## single Au atom adsorbed on Ta(110) at a biaxial strain of −1.5%
transition-state theory on PBEsol with r²SCAN+rVV10's prefactor results
remark: not checked against measurements
site-to-site jump frequency per path along the easiest direction at 25 °C: 96000 s⁻¹
site-to-site jump frequency per path along the easiest direction at 100 °C: 2.4e+06 s⁻¹
site-to-site jump frequency per path along the easiest direction at 250 °C: 9.3e+07 s⁻¹
site-to-site jump frequency per path along the easiest direction at 400 °C: 7.1e+08 s⁻¹

## gaseous Mo(OH)3, name: trihydroxomolybdenum
G0W0@ωB97X-D3(BJ)//ωB97X-D3(BJ) results
remark: not checked against measurements
BE of occupied level 7 (levels counted from the highest, degeneracies grouped): 12.5 eV
BE of occupied level 8 (levels counted from the highest, degeneracies grouped): 12.9 eV
BE of occupied level 9 (levels counted from the highest, degeneracies grouped): 13.2 eV
BE of occupied level 10 (levels counted from the highest, degeneracies grouped): 16.4 eV
BE of occupied level 11 (levels counted from the highest, degeneracies grouped): 16.8 eV
BE of occupied level 12 (levels counted from the highest, degeneracies grouped): 30.3 eV

## reaction MoCp2Cl2(g) + 5/4 NH3(g) → Mo(s) + 7/4 CpH(g) + 5/4 HCN(g) + 2 HCl(g)
r²SCAN+rVV10//rev-vdW-DF2 results
remark: this method missed its lab check, putting depositions too far uphill
electronic contribution to the reaction energy: 4.16 eV
thermodynamic driving force as ΔG of reaction at 200 °C, each gas at 1 bar: 1.62 eV
thermodynamic driving force as ΔG of reaction at 300 °C, each gas at 1 bar: 1.18 eV
thermodynamic driving force as ΔG of reaction at 400 °C, each gas at 1 bar: 0.74 eV

## H-occupied O vacancy in amorphous Ga-Sn oxide with Ga:Sn = 1:1
HSE06 (relaxed in HSE06) results
remark: a learned potential made the glass; not checked against measurements
site-to-site standard deviation of the H incorporation energy into the vacancy from H₂ gas, per H, q = 0 (empty) and q = +1 (filled), EF at the CBM: 0.55 eV
site-to-site standard deviation of the H incorporation energy into the vacancy from H₂ gas, per H, q = +2 (empty) and q = +1 (filled), EF at the CBM: 0.66 eV